ZnAuYLa (space group #216); DFT-PBEsol; Debye temperature (elastic): 193.8 K